| Formula | Symmetry | Functional | Decrease in the HSE06 gap difference (minimum direct minus fundamental) at 1% larger cell volume [meV] |
|---|---|---|---|
| trigonal As2 Cu1 Y1 Zn1 | P3m1 | derived from HSE06 under pressure (with r²SCAN's cells and pressures) | 41 |
| hexagonal As1 Ca1 Cu1 | P63/mmc | derived from HSE06 under pressure (with r²SCAN's cells and pressures) | 52 |